When Si2H6* on Co/Si-terminated CoSi(100) bearing 3.2 pre-adsorbed N,N′-dimethylacetamidinate (Me-amd) ligands per nm² (1.56 nm² cell, Me-amd: N,N'-dimethylacetamidinate) is calculated with optB88-vdW//rev-vdW-DF2 (remark: the same calculation in rev-vdW-DF2 missed its lab check on clean surfaces; it may split as it lands; an adsorbed state may be short-lived; the layer has a lower arrangement that the search missed; the clean surface's cell may differ in width), the change in E_ads with respect to the pristine surface (positive = less strongly bound) is 1.25 eV.

We ran r2SCAN+rVV10//rev-vdW-DF2 on C2H5/Ru(0001) precovered with dmpd at a density of 1.3 nm⁻² (1.59 nm² cell, dmpd: 2,4-dimethylpentadienyl) (remark: the same calculation in rev-vdW-DF2 missed its lab check on clean surfaces; the clean surface's cell may differ in width) and found that its change in E_ads with respect to the pristine surface (positive = less strongly bound) is 0.18 eV.

When Ni(CH2CHCH2)2 adsorbed on Si-terminated NiSi2(111) precovered with 15.6 Ni per nm² (1.15 nm² cell) is calculated with optB88-vdW//rev-vdW-DF2 (remark: the same calculation in rev-vdW-DF2 missed its lab check on clean surfaces; an adsorbed state may be short-lived; it binds differently on the clean surface), the change in E_ads with respect to the pristine surface (positive = less strongly bound) is 0.67 eV.

We ran optB88-vdW//rev-vdW-DF2 on Al(CH3CH(CH2)CH3)3 adsorbed on Al/Ni-terminated NiAl(110) precovered with 1.8 acac per nm² (1.64 nm² cell, acac: acetylacetonate) (remark: the same calculation in rev-vdW-DF2 missed its lab check on clean surfaces; an adsorbed state may be short-lived) and found that its change in E_ads with respect to the pristine surface (positive = less strongly bound) is -0.16 eV.

We ran rev-vdW-DF2 on RhCp(CO)2 adsorbed on Rh(211) precovered with 7.9 NH per nm² (surface cell area 1.78 nm²) (remark: this method missed its lab check on clean surfaces; an adsorbate's ring lies on the surface, and has nearly left its metal; a bond is so stretched that an adsorbate may be little more than its pieces; it may split as it lands) and found that its change in E_ads with respect to the pristine surface (positive = less strongly bound) is 1.82 eV.

When Ir(acac)3 adsorbed on Ir(111) precovered with 15.5 Zn per nm² (1.61 nm² cell, acac: acetylacetonate) is calculated with r2SCAN+rVV10//rev-vdW-DF2 (remark: the same calculation in rev-vdW-DF2 missed its lab check on clean surfaces; the clean surface was searched harder than the layer; it binds differently on the clean surface), the change in E_ads with respect to the pristine surface (positive = less strongly bound) is 2.42 eV.

When SiHCl3 adsorbate on delta-Ni2Si(100) indexed with b < a < c, Ni termination, precovered with Si at 13.4 nm⁻² (surface cell area 1.05 nm²) is calculated with RPBE//rev-vdW-DF2 (remark: the same calculation in rev-vdW-DF2 missed its lab check on clean surfaces; an adsorbed state may be short-lived; it may split as it lands; it binds differently on the clean surface), the change in E_ads with respect to the pristine surface (positive = less strongly bound) is 0.91 eV.

We ran r2SCAN+rVV10//rev-vdW-DF2 on SiH3N(CH3)2* on CsCl-structured RuSi(110), Ru/Si-terminated, precovered with 7.2 Cl nm⁻² (surface cell area 0.97 nm²) (remark: the same calculation in rev-vdW-DF2 missed its lab check on clean surfaces; the surface itself rearranges; the layer rearranges into a higher form than its reference, and a lower one may exist; it may split as it lands) and found that its change in E_ads with respect to the pristine surface (positive = less strongly bound) is 1.00 eV.

We ran rev-vdW-DF2 on Sc(N(CH3)2)3 adsorbed on Al/Sc-terminated Al3Sc(111) precovered with 6.9 CH3 per nm² (surface cell area 2.03 nm²) (remark: this method missed its lab check on clean surfaces; it binds differently on the clean surface) and found that its change in E_ads with respect to the pristine surface (positive = less strongly bound) is 1.54 eV.

We ran rev-vdW-DF2 on MoH2Cp2 adsorbed on Mo(110) precovered with 4.6 H per nm² (surface cell area 1.75 nm²) (remark: this method missed its lab check on clean surfaces; an adsorbate's ring lies on the surface, and has nearly left its metal; an adsorbed state may be short-lived; it may split as it lands) and found that its change in E_ads with respect to the pristine surface (positive = less strongly bound) is 0.14 eV.